Simulation summary

With r2SCAN, we obtain for Ni3InH (space group Pm-3m) (element: H) a hull distance of the fully H-depleted structure of 71 meV atom⁻¹.

Calculations on Na₂CdH₄ (space group Ama2, No. 40) (element: H) with r2SCAN yield a hull distance of the fully H-depleted structure of 51 meV atom⁻¹.